compound, space group, case, functional, result, lab value
RbGe3As3, Pnma, -, r2SCAN+rVV10, "a-axis lattice thermal conductivity at room temperature (r2SCAN, phonon BTE) 1.20 W/mK; b-axis lattice thermal conductivity at room temperature from the Boltzmann transport equation with r2SCAN 5.69 W/mK; c-axis lattice thermal conductivity at room temperature from the Boltzmann transport equation with r2SCAN 0.43 W/mK; Λ at κ_cum/κ_L = 0.5 (r2SCAN phonon BTE, 300 K) 17.6 nm; isotope-pure κ_ph at room temperature, averaged over directions (BTE, r2SCAN) 2.55 W/mK; 4-phonon to total scattering rate ratio for heat-carrying modes (phonon BTE, r2SCAN, 300 K) 11.0 %", -
ZrMgLa2O6, P21/c, (010) face, r2SCAN+rVV10, surface energy per unit area 1.47 J m⁻², -
VTl3S4, I-43m, -, DFT (r2SCAN), theoretical smallest direct gap 2.18 eV, band gap 1.8 eV
NiGdO2, C2/m, -, "r2SCAN+DMFT at 600 K with no U on the anions, paramagnetic, at long wavelengths", zero-frequency electronic refractive index n(0) within DMFT 2.11, -
orthorhombic PdSe2, Pbca, -, r2SCAN+rVV10, ρ 6.67 g/cm^3; E_hull (compound itself excluded from the hull) 8 meV per atom; crystal binding energy relative to isolated atoms 3.58 eV atom⁻¹; D(E_F) 0.04 per eV per atom, density 6.77 g/cm³ (distorted pyrite-type orthorhombic)
Sn3GaBa4, Pmm2, -, DFT (r2SCAN), ρ 5.18 g/cm^3; E_hull (compound itself excluded from the hull) 32 meV per atom; crystal binding energy relative to isolated atoms 3.35 eV atom⁻¹; D(E_F) 0.39 per eV per atom, -
rhombohedral YOF, -, -, "HSE06, with r2SCAN's spin-orbit correction", theoretical absorber energy bandgap (E_g) in the photodiode 6.64 eV, -
Ti6CN2, P42/mnm, -, DFT (r2SCAN), "product λ⟨ω²⟩ of EPC constant and mean square phonon frequency in r2SCAN, with any SOC correction 535 meV²; α²F-weighted log-average phonon energy from r2SCAN, including any correction for SOC 33.3 meV", -
CdSnTeO6, P312, -, HSEsol, theoretical smallest direct gap 3.86 eV; theoretical band gap in the presence of spin-orbit coupling 3.35 eV; ρ 6.67 g/cm^3; E_hull (compound itself excluded from the hull) 30 meV per atom, -
SnCdSbP, Cc, -, Boltzmann equation in the hybrid HSE06, "relative coherence contribution to the lattice thermal conductivity at room temperature (BTE, HSE06) 1.00 %; ratio of κ_L along the most conductive direction to that along the least conductive at room temperature (Boltzmann transport, HSE06) 1.18; phonon thermal conductivity κ_ph in the direction where it is lowest, from the Boltzmann equation with HSE06 at room temperature 6.58 W/mK; mode-averaged relative phonon linewidth ⟨Γ/ω⟩ (HSE06 + BTE, 300 K) 0.90 %; κ_l,avg (HSE06, T = 300 K) 7.07 W/mK", -
Co3Fe13, Pm-3m, -, "phonons alone in PBEsol, with the spins held in order, at 300 K", phonon-limited electrical resistivity at room temperature 8.20 μΩ·cm; electron mean free path due to electron-phonon scattering at room temperature 12.5 nm, -
PtPb2O6, Pnnm, temperature: 300, "Boltzmann equation in PET-MAD, on a structure that the potential relaxed and DFT didn't", "mean frequency-normalised phonon linewidth at room temperature from MLIP-based Boltzmann transport 2.27 %; κ_C/(κ_P + κ_C) at room temperature (phonon BTE, ML potential) 7.41 %; four-phonon scattering fraction for heat-carrying phonons at room temperature (BTE, MLIP) 10.5 %; MFP below which phonons contribute 50% of κ_lat at room temperature (ML potential, BTE) 15.8 nm", -